Computed values

Crystal & Symmetry & System & Method & Result \\
\hline
Ba$_3$Au$_4$In$_2$ & C2/m & -2.4% uniaxial strain parallel to [010] & r²SCAN & largest Ba–ligand distance in the first coordination shell 4.120 Å; mean strain normal to the load axis 1.170 % \\
monoclinic BaBiO$_3$ & C2/m & (001) biaxial strain, ε = -1.5% & r²SCAN & largest Ba–ligand distance in the first coordination shell 2.812 Å; lattice strain Δd/d$_0$ of the (001) planes 1.425 % \\
BaRu$_2$Ge$_2$ & Fddd & - & r²SCAN & largest Ba–ligand distance in the first coordination shell 3.738 Å \\
BaCuZn$_2$ & Cmcm & (100) biaxial strain, ε = +3% & r²SCAN & largest Ba–ligand distance in the first coordination shell 3.271 Å; lattice strain Δd/d$_0$ of the (100) planes -2.806 % \\
orthorhombic BaSi2 & Pnma & - & r²SCAN & largest Ba–ligand distance in the first coordination shell 3.882 Å \\
BaSr$_3$SeTe$_3$ & Amm2 & (010) biaxial strain, ε = -1% & HSE & largest Ba–ligand distance in the first coordination shell 3.433 Å; lattice strain Δd/d$_0$ of the (010) planes 0.305 % \\
Ba$_4$NiAgO$_8$ & Cmmm & -2% uniaxial strain parallel to [100] & r²SCAN & largest Ba–ligand distance in the first coordination shell 2.906 Å; mean strain normal to the load axis 0.598 % \\
BaIr$_2$Ga$_5$ & Immm & - & r²SCAN & largest Ba–ligand distance in the first coordination shell 4.285 Å \\
Ba$_2$Sr$_2$Se$_3$Te & Pmmm & - & HSE & largest Ba–ligand distance in the first coordination shell 3.386 Å \\
BaPbSn$_2$O$_6$ & Amm2 & (001) biaxial strain, ε = -1% & r²SCAN & largest Ba–ligand distance in the first coordination shell 3.023 Å; lattice strain Δd/d$_0$ of the (001) planes 0.911 % \\
BaSrZr2O6 & Amm2 & +1% biaxial strain in the (100) plane & GGA-PBEsol & largest Ba–ligand distance in the first coordination shell 3.084 Å; lattice strain Δd/d$_0$ of the (100) planes -0.536 % \\
Ba$_2$WO$_5$ & Pnma & (001) biaxial strain, ε = +0.5% & HSE & largest Ba–ligand distance in the first coordination shell 3.033 Å; lattice strain Δd/d$_0$ of the (001) planes -0.354 % \\
Ba$_3$Sn$_2$O$_7$ & Cmmm & (100) biaxial strain, ε = -1.6% & HSE & largest Ba–ligand distance in the first coordination shell 2.932 Å \\
BaSrGeAs$_2$ & P2$_1$ & (001) biaxial strain, ε = -0.75% & r²SCAN & largest Ba–ligand distance in the first coordination shell 3.770 Å; lattice strain Δd/d$_0$ of the (001) planes 0.354 % \\
BaNiPb2 & Cmcm & +0.5% uniaxial strain along [100] & r²SCAN & largest Ba–ligand distance in the first coordination shell 3.887 Å; mean strain normal to the load axis -0.121 % \\
BaTi2AlO6 & Cm & +1% uniaxial strain along [001] & r²SCAN & largest Ba–ligand distance in the first coordination shell 2.631 Å; mean strain normal to the load axis -0.277 % \\
BaSr2CaS4 & Cmmm & - & HSE & largest Ba–ligand distance in the first coordination shell 3.131 Å \\
Ba$_5$SnS$_6$ & C2/m & (100) biaxial strain, ε = +1.5% & HSE & largest Ba–ligand distance in the first coordination shell 3.276 Å; lattice strain Δd/d$_0$ of the (100) planes -1.439 % \\
BaSrNi$_2$Sn$_2$ & Cm & (001) biaxial strain, ε = +0.75% & r²SCAN & largest Ba–ligand distance in the first coordination shell 2.979 Å; lattice strain Δd/d$_0$ of the (001) planes -0.624 % \\
Ba$_5$SrTi$_4$O$_{14}$ & Amm2 & under 4.5 GPa & r²SCAN & largest Ba–ligand distance in the first coordination shell 2.836 Å; volumetric strain -3.031 % \\
BaCu2InSe3S & Cm & -1.5% uniaxial strain along [010] & r²SCAN & largest Ba–ligand distance in the first coordination shell 3.401 Å; mean strain normal to the load axis 0.645 % \\
Ba$_4$TiRuO$_8$ & Cmmm & - & HSE & largest Ba–ligand distance in the first coordination shell 2.849 Å \\
high-temperature BaSiO$_3$ & - & under 1.5 GPa & r²SCAN & largest Ba–ligand distance in the first coordination shell 3.039 Å; volumetric strain -2.383 % \\
Ba$_2$IrPtIn$_4$ & Amm2 & +1% uniaxial strain parallel to [010] & r²SCAN & largest Ba–ligand distance in the first coordination shell 3.761 Å; mean strain normal to the load axis -0.435 % \\